DFT results

formula & space group & system & method & result & measured \\
\hline
SnSi$_{3}$O$_{8}$ & #5 & - & PBEsol & cell parameter a 7.218 Å; lattice parameter b 7.179 Å; unit cell dimension c 7.235 Å & - \\
Ga$_{8}$Se$_{7}$S & #156 & As$_{Se}$ center (site 4 of 7), As doping level: 14.3% & PBE+D3(BJ) & cell parameter a 3.769 Å; unit cell dimension c 31.18 Å; mean dopant-site bond length (CN = 3) 2.436 Å; per-atom volume change ΔV/V$_{0}$ -1.078 % & - \\
Cu$_{2}$S & #141 & - & PBEsol & cell parameter a 6.809 Å; unit cell dimension c 3.776 Å & - \\
β-Sn & - & Al$_{Sn}$ center, Al doping level: 12.5% & PBE & cell parameter a 5.860 Å; unit cell dimension c 3.164 Å; mean dopant-site bond length (CN = 6) 2.966 Å; per-atom volume change ΔV/V$_{0}$ -4.333 % & - \\
HgZnO$_{2}$ & #160 & N$_{O}$ center (4-fold site), N doping level: 12.5% & PBEsol & cell parameter a 3.310 Å; unit cell dimension c 17.76 Å; mean dopant-site bond length (CN = 4) 2.001 Å; per-atom volume change ΔV/V$_{0}$ -0.830 % & - \\
Pt3In7 & Im-3m & Hg substituting for In (4-fold site), 7.14% Hg & PBEsol & cell parameter a 9.452 Å; mean dopant-site bond length (CN = 4) 2.828 Å; per-atom volume change ΔV/V$_{0}$ 0.072 % & - \\
NbWS$_{2}$Se$_{2}$ & #156 & - & PBE+D3(BJ) & cell parameter a 3.286 Å; unit cell dimension c 12.34 Å & - \\
4H-SnSe$_{2}$ & - & - & PBE+D3(BJ) & cell parameter a 3.839 Å; unit cell dimension c 12.02 Å; theoretical density 5.990 g cm⁻³; mean nearest-neighbor separation 2.732 Å; average interlayer distance d 6.009 Å & SnSe2 (trigonal, P-3m1): density = 6.01 g/cm³ \\